Within r2SCAN, TlSnHF$_6$ (space group P1, #1) is found to have a hole mass (at 3° from [01−1]) of 2.4 m_e, a hole mass (at 2° from [011]) of 3.8 m_e and a hole mass (at 3° from the normal to the bc plane) of 17 m_e. Within r2SCAN, Li2MgZrO4 (space group I-4m2) is found to have a hole mass (in the ab plane) of 1.1 m_e. C$_{20}$H$_{15}$N$_3$O (space group P-1, #2) was studied in r2SCAN+rVV10, where its hole mass (at 23° from [1−1−1]) equals 18 m_e, its hole mass (at 22° from [101]) equals 29 m_e and its hole mass (at 19° from [11−1]) equals 37 m_e. Within r2SCAN+rVV10, KTlHgSe$_2$ (space group Pccm, #49) is found to have a hole mass (along b) of 0.70 m_e, a hole mass (along a) of 1.1 m_e and a hole mass (along c) of 1.9 m_e. KAuPuS3 (space group Cmcm) was studied in r2SCAN+rVV10, where its hole mass (along c) equals 0.64 m_e and its hole mass (along a) equals 3.1 m_e. Within r2SCAN+rVV10, MgSb2Se4 (space group Cmc21) is found to have a hole mass (along a) of 0.77 m_e, a hole mass (along b) of 1.1 m_e and a hole mass (along c) of 1.2 m_e. Within r2SCAN, AcO4Rb2Y (space group P2/m) is found to have a hole mass (at 3° from a) of 0.68 m_e, a hole mass (along b) of 1.4 m_e and a hole mass (at 3° from the normal to the ab plane) of 3.1 m_e. PdGeF$_6$ (space group R-3, #148) was studied in r2SCAN, where its hole mass (in the ab plane) equals 28 m_e and its hole mass (along c) equals 11 m_e. Within r2SCAN, K$_3$CmO$_3$ (space group Imma, #74) is found to have a hole mass (along a) of 3.4 m_e and a hole mass (along b) of 16 m_e. Within r2SCAN+U, Li3CuNi2O6 (space group C2/m) is found to have a hole mass (along b) of 0.67 m_e and a hole mass (along c) of 5.0 m_e. Within r2SCAN, IrF4 (space group P212121) is found to have a hole mass (along b) of 7.5 m_e and a hole mass (along c) of 25 m_e. Within r2SCAN, CsK$_2$NpO$_4$ (space group C2/m, #12) is found to have a hole mass (along b) of 4.2 m_e. NaLiGa2Se4 (space group I-4) was studied in r2SCAN+rVV10, where its hole mass (in the ab plane) equals 1.1 m_e and its hole mass (along c) equals 0.51 m_e. NaLiPbO$_3$ (space group C2/m, #12) was studied in r2SCAN, where its hole mass (along b) equals 2.2 m_e, its hole mass (at 3° from the normal to the bc plane) equals 5.0 m_e and its hole mass (at 3° from c) equals 7.9 m_e. ZnCrP2O7 (space group P21/c) was studied in r2SCAN+U, where its hole mass (along [101]) equals 7.4 m_e and its hole mass (along b) equals 35 m_e. Within r2SCAN+rVV10, TaS$_2$Br (space group Cmcm, #63) is found to have a hole mass (along c) of 0.19 m_e, a hole mass (along b) of 0.79 m_e and a hole mass (along a) of 2.4 m_e.